DFT results

transition-state theory on rev-vdW-DF2//r2SCAN+rVV10 run on amorphous SiO2 with 4.1 OH per nm², RuO4 adsorbed on a full inhibitor layer of trimethoxy(propyl)silane (bound by Si(nPr)(OMe)3 + H* → SiC5H13O2* + CH4O; 2.8 per nm²), 1.45 nm² cell, gas at 10 Pa (remark: not checked against measurements; one patch of a glass that a learned potential made; the slab has a lower form; with estimated vibrations) finished: log10(θ) at adsorption-desorption equilibrium for the intact molecule, 250 °C, reactions ignored = -9.3
transition-state theory on rev-vdW-DF2//r2SCAN+rVV10 run on a-Al2O3 slab with 7.2 surface OH per nm², W(CO)6 adsorbed on a full inhibitor layer of aniline (bound by aniline + OH* → C6H6N* + H2O; 4.5 per nm²), 1.11 nm² cell, gas at 10 Pa (remark: not checked against measurements; one patch of a glass that a learned potential made; the slab has a lower form; with estimated vibrations) finished: log10(θ) at adsorption-desorption equilibrium for the intact molecule, 250 °C, reactions ignored = -10.6
transition-state theory on rev-vdW-DF2//r2SCAN+rVV10 run on clean W(110) surface, dicarbonyl(methylcyclopentadienyl)(nitrosyl)molybdenum adsorbed on a full inhibitor layer of butanethiol (bound by BuSH → C4H9* + S* + ½ H2; 2.7 per nm²), 1.48 nm² cell, gas at 10 Pa (remark: not checked against measurements; with estimated vibrations) finished: log10(θ) at adsorption-desorption equilibrium for the intact molecule, 250 °C, reactions ignored = -8.2
transition-state theory on r2SCAN+rVV10 run on hydroxylated m-ZrO2(-111) with 4.5 bridging OH/nm², bis(ethylcyclopentadienyl)ruthenium adsorbed on a full inhibitor layer of aniline (bound by aniline + OH* → C6H6N* + H2O; 2.3 per nm²), 1.33 nm² cell, gas at 10 Pa (remark: not checked against measurements; with estimated vibrations) finished: log10(θ) at adsorption-desorption equilibrium for the intact molecule, 250 °C, reactions ignored = -5.4
transition-state theory on rev-vdW-DF2//r2SCAN+rVV10 run on clean Mo(110) surface, H2O adsorbed on a full inhibitor layer of butylphosphonic acid (bound by BuPO3H2 → PC4H10O3* + ½ H2; 5.9 per nm²), 1.54 nm² cell, gas at 10 Pa (remark: r2SCAN+rVV10 missed its lab check on layers' densities and losses; includes a rearrangement of the surface) finished: log10(θ) at adsorption-desorption equilibrium for the intact molecule, 250 °C, reactions ignored = -8.8
transition-state theory on rev-vdW-DF2//r2SCAN+rVV10 run on H-passivated Si(100)-2×1 with each dimer atom bonded to one H, methoxo(methyl)bis(methylcyclopentadienyl)hafnium adsorbed, 1.18 nm² cell, gas at 10 Pa (remark: not checked against measurements) finished: log10(θ) at adsorption-desorption equilibrium for the intact molecule, 250 °C, reactions ignored = -9.3
transition-state theory on r2SCAN+rVV10 run on clean Ru(0001) surface, tetrakis(tert-butoxo)hafnium adsorbed on a full inhibitor layer of acetylacetone (enol) (bound by Hacac → C5H7O2* + ½ H2; 2.5 per nm²), 1.57 nm² cell, gas at 10 Pa (remark: not checked against measurements; with estimated vibrations) finished: log10(θ) at adsorption-desorption equilibrium for the intact molecule, 250 °C, reactions ignored = -6.3
transition-state theory on HSE06-D3(BJ)//r2SCAN+rVV10 run on a-HfO2 slab with 6.7 surface OH per nm², trimethylindium adsorbed, 1.19 nm² cell, gas at 10 Pa (remark: not checked against measurements; one patch of a glass that a learned potential made) finished: log10(θ) at adsorption-desorption equilibrium for the intact molecule, 250 °C, reactions ignored = -1.8